Simulation summary

We ran PET-OMat-S (machine-learned potential) on orthorhombic Pd2SiGe [Pmc21, No. 26] (1 + 1 superlattice) and found that its isotropic shear modulus μ (Hill approximation) is 45.37 GPa, its Young's modulus E in the Hill approximation is 122.2 GPa, its maximum phonon frequency at Γ (simulation cell) is 326.7 cm-1, its ν_VRH is 0.346, its longitudinal sound speed in the polycrystalline material is 4.850 km s⁻¹ and its polycrystalline transverse sound velocity is 2.351 km s⁻¹.

When cubic AlFe2 [Fd-3m, No. 227] is calculated with DFT-PBE, the magnetic moment is 1.07 μB per atom.

We ran DFT-PBEsol on Ta2CuAgS4 [P3m1] (1 + 1 superlattice) (remark: doubtful: it includes the strain energy of another functional's geometry) and found that its E_form is -0.83 eV/atom.

We ran PBE+D3(BJ) on trigonal W2S3Se [P3m1, No. 156] and found that its a is 3.184 Å, its cell length c is 12.29 Å, its calculated density is 8.352 g/cm³, its average nearest-neighbor distance is 2.430 Å and its average bond length from W to its 6 closest atoms is 2.440 Å.